Task: estimate the optB86b-vdW result for LiCaBi (Pnma).
Answer: total magnetic moment per atom 0.00 μ_B/atom

Task: estimate the r²SCAN result for Ba3Ge2N2 (P21/m).
Answer: total magnetic moment per atom 0.00 μ_B/atom

Q: What does revTPSS give for Y4Ni3Ge (Pmm2)?
A: The total magnetic moment per atom is 0.00 μ_B/atom.

Q: What does r²SCAN give for Cu2InGaTeS3 (P1)?
A: The total magnetic moment per atom is 0.00 μ_B/atom.

Task: estimate the r²SCAN result for BaAs2O6 (P-31m).
Answer: total magnetic moment per atom 0.00 μ_B/atom

Task: estimate the r2SCAN+rVV10 result for SrNi2Si (Pmmn).
Answer: total magnetic moment per atom 0.00 μ_B/atom

Task: estimate the r2SCANh result for InB3O6 (C2).
Answer: total magnetic moment per atom 0.00 μ_B/atom

Q: What does revTPSS give for Ba3In (P6_3/m)?
A: The total magnetic moment per atom is 0.00 μ_B/atom.

Q: What does HSE06 give for Ho6WO12 (R-3) (remark: 4f moments left out)?
A: The total magnetic moment per atom is 0.00 μ_B/atom.

Q: What does HSE06 give for Sc3GaO6 (Ia-3)?
A: The total magnetic moment per atom is 0.00 μ_B/atom.

Q: What does GGA-PBEsol give for Sc4Bi3Se (Cmmm)?
A: The total magnetic moment per atom is 0.00 μ_B/atom.

Task: estimate the r2SCAN+rVV10 result for PrCu2Si2 (I4/mmm) (remark: 4f moments left out).
Answer: total magnetic moment per atom 0.00 μ_B/atom

Q: What does r2SCAN+U give for Sm2V2O7 (Fd-3m) (remark: 4f moments left out)?
A: The total magnetic moment per atom is 0.18 μ_B/atom.

Q: What does r2SCAN0 give for tribarium silicate (Ba3SiO5) (I4/mcm)?
A: The total magnetic moment per atom is 0.00 μ_B/atom.

Q: What does r²SCAN give for Mn2TiO4 (P4322)?
A: The total magnetic moment per atom is 0.00 μ_B/atom.
Experiment gives Mn2TiO4 (inverse spinel, Fd-3m) a saturation moment per atom of 0.071 μB (0 K).

Q: What does r²SCAN give for GeVO4 (I4_1md)?
A: The total magnetic moment per atom is 0.00 μ_B/atom.

Q: What does r2SCAN+D4 give for AgV3O8 (P2_1/m)?
A: The total magnetic moment per atom is 0.00 μ_B/atom.

Q: What does r2SCAN+rVV10 give for LiTlSe (P4/nmm)?
A: The total magnetic moment per atom is 0.00 μ_B/atom.

Q: What does r²SCAN give for LiVF3 (R3c) (remark: the magnetic order is undecided)?
A: The total magnetic moment per atom is 0.60 μ_B/atom.

Q: What does r²SCAN give for MgSn3 (Pm-3m)?
A: The total magnetic moment per atom is 0.00 μ_B/atom.

Task: estimate the HSE06 result for ScInO3 (R-3).
Answer: total magnetic moment per atom 0.00 μ_B/atom

Task: estimate the r²SCAN result for CrSb2S4Br (C2/m).
Answer: total magnetic moment per atom 0.00 μ_B/atom

Q: What does HSE06 give for lithium samarium molybdate (LiSmMo2O8) (I-4) (remark: 4f moments left out)?
A: The total magnetic moment per atom is 0.00 μ_B/atom.

Task: estimate the HSE06 result for Li3AgS2 (Ibam).
Answer: total magnetic moment per atom 0.00 μ_B/atom